indium(III) phosphide, P vacancy defect, charge 0, spin 1/2, about D2d symmetry, nucleus: P with 4 In at 2.56 Å, 6.54 Å from the atom with the most spin, mean of 8 alike; HSE06 (remark: this charge is never the stable one; a mean over unlike nuclei or directions; the isotropic part lacks core polarization); eigenvalue of A(³¹P) closest to zero: 14.7 MHz; ³¹P principal hyperfine coupling constant (intermediate in magnitude): 14.9 MHz; ³¹P A-tensor principal component of greatest magnitude: 21.3 MHz